Simulation summary

At the r2SCAN molecular dynamics level, the recoil ejection of TiO from the surface of initially bare TiN(100), with N replaced by 2 O at 11.2 per nm² (kick along the outward normal to the group TiO as a whole with ligands that it shared with its neighbours, which has 4 Ti-O and 2 O-Ti bonds to the surface and whose Ti lies 0.44 Å below the highest atom, 0.71 nm² cell at 0 K, one trajectory after a recoil of 11.08 eV) shows a TiO kinetic energy perpendicular to the surface at 9.19 fs of 9.76 eV, a TiO kinetic energy perpendicular to the surface at 19.46 fs of 7.86 eV, a TiO kinetic energy perpendicular to the surface at 30.88 fs of 5.66 eV, a TiO kinetic energy perpendicular to the surface at 44.63 fs of 3.65 eV, a TiO kinetic energy perpendicular to the surface at 61.09 fs of 2.13 eV and a TiO kinetic energy perpendicular to the surface at 83.55 fs of 1.25 eV.